DFT results

Q: What does GGA-PBEsol give for the (01-12) surface of BaHf2N3 (space group P-3m1)?
A: The workfunction is 1.86 eV.

Q: What does r²SCAN give for a (100) slab of lithium bismuth tantalum oxide Li6BiTaO8 (space group No. 3)?
A: The γ_surf is 0.82 J m-2.

Q: What does GGA-PBEsol give for the vanadium nickel silicide V3Ni2Si (space group No. 227)?
A: The average volume per atom is 12.1 A^3/atom.

Task: estimate the r2SCAN+rVV10 result for K (space group Im-3m).
Answer: formation energy 0.00 eV atom⁻¹

Q: What does r2SCAN+rVV10 give for a (010) slab of cesium barium niobium oxide Cs3Ba2Nb2O8 (space group No. 63)?
A: The γ_surf is 0.09 J m-2.

Task: estimate the r2SCAN+rVV10 result for the barium iron gallium sulfide Ba8Fe3GaS16 (space group No. 6) (remark: the magnetic order is undecided).
Answer: total magnetic moment per atom 0.16 μB/atom

Task: estimate the r²SCAN result for a (100) slab of nickel iron oxide NiFe2O4 (space group No. 122).
Answer: γ_surf 1.44 J m-2

Task: estimate the r2SCAN+rVV10 result for the vanadium fluoride V3F14 (space group No. 87).
Answer: formation energy -2.94 eV atom⁻¹